compound, system, theory, remark, relaxed depth of the retained H below the topmost host atom (negative if above) [Å], number of slab bonds broken and not re-formed between the remaining atoms after relaxation
monoclinic-phase HfO2(-111) without adsorbates, "one impact of a neutral 5 eV H atom, normal incidence, impact line 0.80 Å from an O atom 1.2 Å below the top and 1.59 Å from a Hf atom 1.2 Å below the top, slab at 0 K", r²SCAN molecular dynamics, "not checked against measurements; one trajectory, not a mean", 2.8, 0.00